Calculated properties

We ran HSE06 with spin-orbit coupling on Sc2GeTe (R-3m) and found that its HSE06 energy gap without minus with spin-orbit interaction is 0.00 eV.